Calculated properties

GeS<sub>4</sub>Sc<sub>2</sub> in C2/m was studied in PET-MAD-S 1.6 (machine-learned potential), where its polycrystalline shear modulus in the Voigt-Reuss-Hill approximation equals 34.75 GPa, its Young's modulus (Voigt–Reuss–Hill average) equals 86.51 GPa, its Hill-averaged Poisson ratio equals 0.245, its aggregate compressional wave velocity V<sub>P</sub> equals 5.668 km s⁻¹, its transverse acoustic velocity v<sub>T</sub> in polycrystalline form equals 3.295 km s⁻¹ and its Θ<sub>D</sub> (elastic) equals 391.1 K. Ta5Au in P2/m was studied in BEEF-vdW, where its volume equals 18 Å³/atom. Within GGA-PBEsol, Au<sub>2</sub>S<sub>2</sub>SeSn in Cmc2<sub>1</sub> (remark: without LO-TO splitting) is found to have a maximum zone-center phonon frequency (no LO-TO splitting) of 372 cm-1. Within GGA-PBEsol, half-Heusler AuMgSn (remark: without LO-TO splitting) is found to have a maximum zone-center phonon frequency (no LO-TO splitting) of 212 cm-1. V2Co3Al in P4/mmm was studied in GGA-PBEsol, where its transverse acoustic velocity v<sub>T</sub> in polycrystalline form equals 3.510 km s⁻¹ and its Θ<sub>D</sub> (elastic) equals 516.2 K. Within r²SCAN+rVV10, CuMo<sub>3</sub> in Pm-3n (remark: doubtful: the average over energy may be far from the value at the Fermi level itself, and can even change the other way) is found to have a D(E) averaged from about 0.2 eV below to about 0.2 eV above E<sub>F</sub> of 0.718 states/eV per atom. Within HSE, Ag2TeI4 in I4/m is found to have a calculated min. direct gap of 2.405 eV. AgBaSi<sub>6</sub> in P4/mmm was studied in HSE (remark: doubtful), where its D(E) averaged from about 0.2 eV below to about 0.2 eV above E<sub>F</sub> equals 0.284 states/eV per atom. Sr2Sc2O2S3 in C2/m was studied in optB86b-vdW (remark: doubtful: it includes the strain energy of another functional's geometry), where its formation energy from the elements equals -2.7 eV/atom. CsKPdBr4 in I-4m2 was studied in MACE-MPA-0 (machine-learned potential), where its polycrystalline shear modulus in the Voigt-Reuss-Hill approximation equals 4.43 GPa, its Young's modulus (Voigt–Reuss–Hill average) equals 11.39 GPa, its maximum zone-centre phonon frequency ω<sub>max</sub> of the modelled cell equals 247.8 cm-1, its alloy formation enthalpy from the I4/mmm parent compounds Cs<sub>2</sub>PdBr<sub>4</sub> and K<sub>2</sub>PdBr<sub>4</sub> equals 13.49 meV atom⁻¹, its Hill-averaged Poisson ratio equals 0.285 and its aggregate compressional wave velocity V<sub>P</sub> equals 2.097 km s⁻¹. AlBF<sub>8</sub>Mg in Cm was studied in PET-MAD-S 1.6+D3(BJ) (machine-learned potential), where its maximum zone-centre phonon frequency ω<sub>max</sub> of the modelled cell equals 1154 cm-1 and its alloy formation enthalpy from the C2/m parent compounds MgB<sub>2</sub>F<sub>8</sub> and MgAl<sub>2</sub>F<sub>8</sub> equals 11.04 meV atom⁻¹. Within r²SCAN+D3(BJ), HfVGa in P4/nmm is found to have a D(E) averaged from about 0.4 eV below to about 0.4 eV above E<sub>F</sub> of 0.772 states/eV per atom.